Within transition-state theory on rev-vdW-DF2//r2SCAN+rVV10, the reaction C4H9O2* + H2 → C4H10O2 + H* at a full inhibitor layer of butanal (bound by butanal + H* → C4H9O*; 3.0 per nm²) on m-ZrO₂(1̄11) hydroxylated with 4.5 bridging OH nm⁻² (1.33 nm² cell, gas at 10 Pa) (remark: r2SCAN+rVV10 missed its lab check on layers' densities and losses; the reference surface relaxed to a lower form) is found to have a lg(r_net / s⁻¹) per site, competing pathways excluded, T = 150 °C of -22.1, a lg(r_net / s⁻¹) per site, competing pathways excluded, T = 250 °C of -16.3, a lg(r_net / s⁻¹) per site, competing pathways excluded, T = 350 °C of -12.4 and a lg(r_net / s⁻¹) per site, competing pathways excluded, T = 450 °C of -9.6.
Within transition-state theory on rev-vdW-DF2//r2SCAN+rVV10 (no better than guessing on published processes), the initial uptake of MoCl5 after the inhibitor trimethylamine (100 Pa; a layer with a one-molecule gap in each cell wherever it stays) on bare Mo(110) surface versus an amorphous Si₃N₄ surface with 4.3 NH₂ per nm² and 4.3 NH per nm² (precursor at 10 Pa) (remark: this method missed its lab check on sticking probabilities; first steps on ideal surfaces, not a film's selectivity; one patch of a glass that a learned potential made; the limits are for a further step that takes 1 s or no time; the slab has a lower form; this approach missed its lab check on selectivity; uptake on Mo(110) may be too high; uptake on Si3N4 may be too high) is found to have a lower limit of log10 of the uptake-rate ratio Mo(110)/Si₃N₄ at 550 °C of 0.4 and an upper bound for the uptake rate on Mo(110) relative to that on Si₃N₄, as log10, at 550 °C of 1.4.
Within HSE06 on r2SCAN geometries, a Zn atom (neighbours O at 1.97, 1.99 and 2.01 Å; H at 1.67 Å; nearest metal Zn at 3.00 Å; 1.67 Å from the defect) at interstitial H (charge 0; as H on metal; nearest metals Zn at 1.7 Å, Zn at 1.7 Å, In at 2.8 Å, Zn at 3.0 Å and In at 3.0 Å) in amorphous oxide of In and Zn in the atomic ratio 1:5 (remark: a learned potential made the glass; the structure isn't a minimum in HSE06; the isotropic part lacks core polarization; this form is never the stable one in HSE06) is found to have an A_iso(⁶⁷Zn) of -40.7 MHz, a smallest-magnitude ⁶⁷Zn A-tensor principal component of -30.3 MHz, a ⁶⁷Zn HFC tensor principal value of intermediate magnitude of -41.8 MHz and a largest-magnitude ⁶⁷Zn A-tensor principal component of -49.9 MHz.
Within r2SCAN+rVV10, SiH2(NEt2)2 adsorbed on bare NiSi(010), in the setting Pnma, whose b is the shortest axis (coverage 0.44 per nm², intact) (remark: the thin slab distorts; the surface is metastable, as it has a lower form) is found to have a Bader charge on the adsorbate (net, positive for electron loss) of -0.18 e and a work function shift upon adsorption of -0.89 eV.
A chromium-on-ruthenium substitution in CsCl-type ruthenium aluminide was studied in r2SCAN meta-GGA (remark: not checked against measurements), where its isotropic elastic dipole (positive for lattice expansion) equals 2.6 eV.
A carbon–copper defect pair (C_Si–Cuᵢ) in diamond cubic silicon [Fd3̄m, no. 227] (net spin 1 μB at charge 0 and 0 μB at charge -1, in a metastable form at charge 0) was studied in r2SCAN meta-GGA (remark: one charge is never the lowest (negative U); the pair isn't bound at some charges; one vibration describes it poorly; such values missed their lab check), where its electron–phonon coupling strength (Huang–Rhys factor) in charge state 0, from the geometry of charge state -1 equals 38, its accepting-mode phonon energy ħΩ for charge state 0, along the 0/-1 configuration coordinate equals 10 meV, its electron–phonon coupling strength (Huang–Rhys factor) in charge state -1, from the geometry of charge state 0 equals 23, its accepting-mode phonon energy ħΩ for charge state -1, along the 0/-1 configuration coordinate equals 13 meV and its emission bandwidth at 0 K for hole capture by a center of charge -1 equals 0.06 eV.
Interstitial Ca in CaSi2 [R-3m] (in an open site, not as a dumbbell, lowest such form found) was studied in RPBE + dilute-defect thermodynamics (remark: not checked against measurements), where its effective formation energy at 300 °C in the stoichiometric crystal equals 3.73 eV, its apparent activation energy of defect formation at 300 °C for a 0.2 at.% Ca excess equals 2.11 eV and its apparent activation energy of defect formation at 300 °C for a 0.2 at.% Si excess equals 4.54 eV.
Within transition-state theory on optB88-vdW//r2SCAN+rVV10, the reaction Ru(EtCp)* + H2 → RuH* + EtCpH on AlN(0001), with NH2 on three in four of the top Al atoms and NH3 on the rest, carrying the product of N-H* + Ru(EtCp)2 → N-Ru(EtCp)* + EtCpH (1.00 nm² cell, gas at 10 Pa) (remark: not checked against measurements; a structure isn't fully relaxed; the polar slab has an unscreened field; the precursor's own reaction is doubtful; the reference surface relaxed to a lower form) is found to have an activation energy from the local Arrhenius slope for gaseous product desorption at 250 °C of 2.44 eV and a log10 of the rate coefficient for desorption of the gaseous product in s⁻¹ at 250 °C of -4.6.
An In atom (bonded to 6 O; 3.49 Å from the defect) at an O vacancy holding two H (charge +2; as one H on metal and a hydroxyl; the missing O was bonded to 4 In; nearest metals In at 2.1 Å, In at 2.2 Å, In at 2.7 Å, In at 3.1 Å and In at 3.5 Å) in amorphous oxide of In and Zn in the atomic ratio 2:1 was studied in r2SCAN meta-GGA (remark: not checked against measurements; a learned potential made the glass; without the cell's charged background, about 0.2 eV higher per unit of positive charge; with the core hole its sign may differ), where its initial-state chemical shift of the In 1s binding energy from its mean in the defect-free film equals 0.08 eV and its initial-state In 1s core-level binding energy shift relative to the same atom in the defect-free structure equals 0.08 eV.
Within ωB97M-V/SMD//B3LYP-D4, the aqueous cleavage of the Al-O bond of [Al(OH)3-OSi(OH)3]⁻ (a cluster model of a silicate of Al) by HCl (3 further explicit waters, etchant at 1 mol/L, its parts already together, a path on which the metal first binds the new group) (remark: this method missed its lab check; the metal has fewer neighbors than in many solids, so may react far more easily than its film; the metal may hold too few waters; ωB97M-V's barriers on metals are below measured ones; forms with a further bridge, which can be much lower, were left out) is found to have a gas-phase electronic energy term in the Gibbs free energy barrier ΔG‡ at 25 °C of 49.5 kJ/mol, a solvation part of ΔG_act (continuum model, T = 25 °C) of 9.1 kJ/mol, a contribution of the zero-point energy change to the free energy of activation at 25 °C of -9.3 kJ/mol, a thermal enthalpy term in the activation free energy at 25 °C of -2.7 kJ/mol and a contribution of the entropy of activation to ΔG‡ at 25 °C (−TΔS‡) of 5.6 kJ/mol.
A Zn atom (with a share of the trapped electrons; neighbours O at 1.99, 2.04, 2.04 and 2.19 Å; nearest metal In at 2.67 Å; 2.19 Å from the defect) at an O vacancy holding one H (charge -1; as H on metal; the missing O was bonded to 2 In, 1 Ga and 1 Zn; nearest metals In at 2.1 Å, Ga at 2.1 Å, Zn at 2.2 Å, In at 2.3 Å and Zn at 3.3 Å) in amorphous InGaZnO4 was studied in LAK ΔSCF on r2SCAN geometries (remark: not checked against measurements; a learned potential made the glass; it may ionize in a larger cell; metals trap two of the electrons, and in HSE06 such forms are almost never as stable as charge +1; without the cell's charged background, about 0.2 eV higher per unit of positive charge), where its core-electron binding energy shift ΔCEBE of Zn 2p from the Zn mean in the defect-free film equals -0.46 eV.
Within transition-state theory on optB88-vdW//r2SCAN+rVV10, ZrCl4 adsorbed on a full inhibitor layer of aniline (bound by aniline → C6H6N* + ½ H2; 2.0 per nm²), less one molecule per cell, on bare W(110) slab (1.48 nm² cell, gas at 10 Pa) (remark: not checked against measurements; with estimated vibrations) is found to have a log10 of the equilibrium fractional coverage by the intact molecule at 250 °C, ignoring reactions of 0.0.
the gas-phase dissociative ionization e⁻ + SiF(OH) → SiF + OH⁺ + 2 e⁻ was studied in B2GP-PLYP-D3(BJ)//ωB97X-D3(BJ) (remark: not checked against measurements), where its thermochemical onset at 0 K equals 18.38 eV.
Within r2SCAN+rVV10, the reaction GeH4(g) → GeH3* + H* (dissociative adsorption; GeH3 goes to the C atom and H to the Si atom) at an atom of a step's edge and a top atom bonded to it (bare C and bare Si) on otherwise H-covered 4H-SiC(0001) with bilayer steps (2.62 nm² cell) is found to have a TS distance between the Ge and C atoms that become bonded of 2.76 Å, a TS distance between the H and Si atoms that become bonded of 1.65 Å, a TS bond length of the Ge–H bond that is cleaved of 1.76 Å and a ν_i(TS), lower bound of 188 cm-1.
Within rev-vdW-DF2, breakdown of SiH(CH₃)₃* into SiH(CH₃)₂* and CH₃* on an Ru(0001) surface carrying a preadsorbed Si layer of 11.8 atoms per nm² (1.02 nm² cell) (remark: this method missed its lab check on clean surfaces' barriers; the barrier may be too high, as the path starts above the reactants' lowest state; counts from the reactant's rearranged layer; the top may be too high, as its layer is in a higher form than the reactant's) is found to have an E_a,app (from the gas-phase reactant) of 0.83 eV.
the surface reaction SiH₃Cl(a) → SiH₂Cl(a) + H(a) on the Si termination of CoSi₂(111) in the presence of 16.1 preadsorbed Si atoms per nm² (1.12 nm² cell) was studied in harmonic transition-state theory on RPBE//rev-vdW-DF2 (remark: DFT didn't follow the whole path; the reactant is unbound in this method, so this means little), where its log10 k_f(200 °C) in s⁻¹ equals 5.1, its log10 k_f(300 °C) in s⁻¹ equals 6.2 and its log10 k_f(400 °C) in s⁻¹ equals 7.0.